DFT results

PtSi [Pnma], rearranged defect that began as C on Pt's site / RPBE (remark: not checked against measurements; a lower pair with a displaced host atom isn't counted; the crystal distorts easily, so it may depend on the cell; a host atom left its site as it relaxed) / formation energy relative to that of C's most stable site (extreme Pt-rich limit, where a native defect costs no energy): 0.00 eV / formation energy relative to that of C's most stable site (extreme Si-rich limit, where a native defect costs no energy): 0.00 eV / formation energy relative to that of C's most stable site (chemical potentials midway between their two extremes): 0.00 eV